LDA run on Al2Se3 (aluminum selenide), (110)-cut slab, about 7 Å thick, with tellurium in place of the outermost selenium finished: conduction band minimum below the vacuum level = 4.05 eV
r2SCAN run on Rb4GaI5(100) surface (I4, tetragonal), 16.9-Å-thick slab finished: conduction band minimum below the vacuum level = 1.70 eV
HISS+SOC run on Cd4S3Te(11-20) surface (R3m, rhombohedral), 4.2-Å-thick slab finished: conduction band minimum below the vacuum level = 3.32 eV
HSE06+D3 run on ZrTeS4 (C2/m, monoclinic), 2D sheet, 3 ML finished: conduction band minimum below the vacuum level = 4.59 eV
HSE06 run on RbCrI3(100) surface (C2/m, monoclinic), 20.4-Å-thick slab finished: conduction band minimum below the vacuum level = 3.07 eV
PBEsol run on CoAsTe(001) surface (P213, cubic), 8.9-Å-thick slab finished: conduction band minimum below the vacuum level = 4.67 eV
TASK run on ZrSnSe4 (P21/m), sheet, 1 layer finished: conduction band minimum below the vacuum level = 4.90 eV
HSE06+D3 run on SbSeCl (C2/m), sheet, 2 layers finished: conduction band minimum below the vacuum level = 4.70 eV
PBEsol run on InAlAsSb (Pmn21), (100) surface, 10.8 Å film finished: conduction band minimum below the vacuum level = 3.92 eV
PBEsol run on Sr2ZnGeN(010) surface (P21/m, monoclinic), 3.8-Å-thick slab finished: conduction band minimum below the vacuum level = 1.90 eV
rVV10 run on 1T-palladium diselenide, 2D sheet, number of layers: 1 finished: conduction band minimum below the vacuum level = 5.01 eV; vs observed: PdSe2 (Pbca): electron affinity = 4.35 eV (nanostructure, 10.5 nm thick nanosheet)
HSE06+D3(BJ) run on Ag2RuBr6 (R-3, rhombohedral), 2D sheet, 2 ML finished: conduction band minimum below the vacuum level = 6.24 eV